As$_{2}$Mn$_{4}$Zr (P4$_{2}$/mnm) / GGA-PBEsol / largest atom-resolved magnetic moment: 1.22 μB / spontaneous magnetization: 0.00 T / unsigned degree of spin polarisation at E$_{F}$: 0.0 % / energy of the lowest non-ferromagnetic order relative to the ferromagnetic state: -29 meV per magnetic atom
La$_{2}$Mn$_{3}$O$_{6}$ (P$\bar{1}$) / r2SCAN+U / largest atom-resolved magnetic moment: 4.20 μB / spontaneous magnetization: 0.00 T / energy of the lowest non-ferromagnetic order relative to the ferromagnetic state: -43 meV per magnetic atom
PaRu$_{2}$Si$_{2}$ (I4/mmm) / r²SCAN (remark: the magnetic order is undecided) / largest atom-resolved magnetic moment: 0.28 μB / spontaneous magnetization: 0.05 T / unsigned degree of spin polarisation at E$_{F}$: 28 % / energy of the lowest non-ferromagnetic order relative to the ferromagnetic state: 1 meV per magnetic atom
Cl$_{5}$CrRb$_{2}$ (P4/mmm) / r2SCAN+U / largest atom-resolved magnetic moment: 2.74 μB / spontaneous magnetization: 0.00 T / energy of the lowest non-ferromagnetic order relative to the ferromagnetic state: -14 meV per magnetic atom